First-principles data

crystal, symmetry, case, method, remark, result
orthorhombic InPt6Mg5, "Immm, no. 71", "(001) face, 18.8 Å thick film", DFT (LDA), doubtful: it includes the strain energy of another functional's geometry, surface energy 1.9 J/m²
cubic Ga12Mg, "Im-3, no. 204", "(001) face, 11.6 Å thick film", DFT-HSE06, -, density of states N(E) averaged over approximately EF ± 0.2 eV 0.369 states/eV per atom